First-principles data

In₅N₂P₂As (#160) (biaxially strained by +2.4% in the (0001) plane) was studied in TASK, where its near-Fermi-level density of states (DOS, window half-width ≈ 0.2 eV) equals 0.054 states/eV per atom.